Simulation summary

harmonic transition-state theory on optB88-vdW//rev-vdW-DF2 gives BF2* dissociation to BF* + F* on B/Mo(321) with 23.4 B atoms/nm² (1.11 nm² cell) (remark: the same calculation in rev-vdW-DF2 missed its lab check on clean surfaces' barriers; the layer has a lower arrangement that the search missed; the barrier may be too high, as the path starts above the reactants' lowest state; the surface itself rearranges; the layer rearranges into a lower form than its reference) a log10 of the forward rate constant in s⁻¹ (200 °C) of 0.0, a log10 of the forward rate constant in s⁻¹ (300 °C) of 2.1 and a log10 of the forward rate constant in s⁻¹ (400 °C) of 3.7.